With BEEF-vdW, we obtain for Zr2TaNbSe4Te4 [C2/m] (remark: doubtful: it includes the strain energy of another functional's geometry) a mixing enthalpy with respect to P-3m1 ZrTaSe2Te2 and P-3m1 ZrNbSe2Te2 of -0.824 meV per atom.